Computed values

compound; symmetry; system; functional; remark; result
Y3ScO6; R-3; Sc and Y on each other's sites, charge: 0; r2SCAN; -; ΔE for site exchange of a nearby atom pair 0.47 eV
Si2ON2; Cmc21; Sb on Si's site, in the growth that favours it most; r²SCAN with HSE06 band edges; further charges may be stable; "defect formation energy at the valence band maximum (q = +1) 2.12 eV; defect formation energy at the valence band maximum (q = 0) 4.92 eV; defect formation energy at the valence band maximum (q = -1) 8.49 eV; defect formation energy at the valence band maximum (q = -2) 14.25 eV; defect formation energy at the valence band maximum (q = -3) 19.90 eV"